First-principles data

1. zirconium sulfide Zr9S [Fddd, No. 70]: DFT-r2SCAN shear modulus 25 GPa, elastic modulus 70 GPa